DFT results

[r2SCAN] SrYRh6B4 (Pmmm) (remark: metallic, and in good metals electrons carry most of the heat): bulk modulus divided by modulus of rigidity = 2.01, longitudinal sound velocity vL = 6.28 km/s, transverse wave speed cT = 3.43 km/s, average sound speed v_avg = 3.83 km/s, Debye temperature = 482 K, minimum lattice thermal conductivity = 1.3 W/m·K
[r2SCAN] C1 Ca1 Ni3 Zn1 (No. 191) (remark: metallic, and in good metals electrons carry most of the heat): bulk modulus divided by modulus of rigidity = 2.18, longitudinal sound velocity vL = 5.84 km/s, transverse wave speed cT = 3.12 km/s, average sound speed v_avg = 3.48 km/s, Debye temperature = 446 K, minimum lattice thermal conductivity = 1.2 W/m·K
[r2SCAN] VCoPt6 (P4/mmm) (remark: metallic, and in good metals electrons carry most of the heat): bulk modulus divided by modulus of rigidity = 2.32, longitudinal sound velocity vL = 4.66 km/s, transverse wave speed cT = 2.44 km/s, average sound speed v_avg = 2.73 km/s, Debye temperature = 332 K, minimum lattice thermal conductivity = 0.89 W/m·K
[r2SCAN] Ca3Cu4Zn2 (C2/m) (remark: metallic, and in good metals electrons carry most of the heat): bulk modulus divided by modulus of rigidity = 2.67, longitudinal sound velocity vL = 4.28 km/s, transverse wave speed cT = 2.14 km/s, average sound speed v_avg = 2.40 km/s, Debye temperature = 265 K, minimum lattice thermal conductivity = 0.65 W/m·K